crystal & case & functional & remark & log10 of the per-collision reaction probability at 100 °C in the high-pressure limit & log10 of the per-collision reaction probability at 200 °C in the high-pressure limit & log10 of the per-collision reaction probability at 300 °C in the high-pressure limit & log10 of the per-collision reaction probability at 400 °C in the high-pressure limit \\
\hline
Pt(acac)2 + CH3 → Pt(CH3C(O)CHC(CH2)O)(acac) + CH4 in the gas phase & acac: acetylacetonate & transition-state theory with Eckart tunneling on ωB97M-V//ωB97X-D3(BJ) & not checked against measurements & -8.3 & -7.5 & -6.8 & -6.3 \\
gas-phase proton-transfer ligand exchange between SiH3N(CH3)2 and CH3CH2OH forming SiH2(N(CH3)2)(OCH2CH3) + H2 & - & transition-state theory with Eckart tunneling on ωB97M-V//ωB97X-D3(BJ) & this method missed its lab check on rates & -20.9 & -17.9 & -15.9 & -14.4 \\
the gas-phase ligand exchange Cu(dmap)2 + AlCl3 → Cu(dmap)Cl + Al(dmap)Cl2 & dmap: 1-dimethylamino-2-propoxide & transition-state theory with Eckart tunneling on ωB97M-V//ωB97X-D3(BJ) & not checked against measurements; in ωB97M-V at 300 °C it's limited by collisions, so only an upper bound; overstated, as the saddle lies below the reactants; the pair may be trapped as a complex & 0.0 & 0.0 & 0.0 & 0.0 \\
gas-phase ligand exchange Hf(N(CH3)2)4 + SiH2I2 → Hf(N(CH3)2)3I + SiH2IN(CH3)2 & - & transition-state theory with Eckart tunneling on ωB97M-V//ωB97X-D3(BJ) & not checked against measurements; overstated, as the saddle lies below the reactants & -5.4 & -5.9 & -6.2 & -6.4 \\
gas-phase protolysis Ti(N(CH3)2)4 + (CH3)3CNH2 → Ti((CH3)3CNH)(N(CH3)2)3 + HN(CH3)2 & - & transition-state theory with Eckart tunneling on ωB97M-V//ωB97X-D3(BJ) & this method missed its lab check on rates & -13.8 & -12.5 & -11.5 & -10.8 \\
homogeneous gas-phase protolytic reaction between Al(C2H5)2(OH) and H2O producing Al(C2H5)(OH)2 and C2H6 & - & transition-state theory with Eckart tunneling on ωB97M-V//ωB97X-D3(BJ) & this method missed its lab check on rates; overstated, as the saddle lies below the reactants & -3.6 & -3.8 & -3.9 & -4.0 \\
homogeneous gas-phase protolytic reaction between TiCl3I and HI producing TiCl2I2 and HCl & - & transition-state theory with Eckart tunneling on ωB97M-V//ωB97X-D3(BJ) & this method missed its lab check on rates & -14.2 & -12.0 & -10.5 & -9.5 \\
the gas-phase ligand exchange BBr3 + TiCl4 → BBr2Cl + TiBrCl3 & - & transition-state theory with Eckart tunneling on ωB97M-V//ωB97X-D3(BJ) & not checked against measurements & -10.0 & -9.0 & -8.3 & -7.9 \\
gas-phase ligand-exchange reaction WHF5 + AlH3 → WH2F4 + AlH2F & - & transition-state theory with Eckart tunneling on ωB97M-V//ωB97X-D3(BJ) & not checked against measurements; in ωB97M-V at 300 °C it's limited by collisions, so only an upper bound; one step's saddle wasn't found in DFT; overstated, as the saddle lies below the reactants; the pair may be trapped as a complex & 0.0 & 0.0 & 0.0 & 0.0 \\
gas-phase ligand-exchange reaction BBr3 + BCl3 → BBr2Cl + BBrCl2 & - & transition-state theory with Eckart tunneling on ωB97M-V//ωB97X-D3(BJ) & not checked against measurements & -13.6 & -11.8 & -10.6 & -9.8 \\
gas-phase protolysis Ir(CH2CHCHCH2)Cp + HI → Ir(CH2CHCHCH2)I + CpH & - & transition-state theory with Eckart tunneling on ωB97M-V//ωB97X-D3(BJ) & this method missed its lab check on rates & -18.6 & -15.5 & -13.5 & -12.1 \\
the gas-phase ligand exchange RuCl4 + SiH(CH3)3 → RuHCl3 + SiCl(CH3)3 & - & transition-state theory with Eckart tunneling on ωB97M-V//ωB97X-D3(BJ) & not checked against measurements; a ground state's spin is unsure & -8.9 & -8.2 & -7.7 & -7.3 \\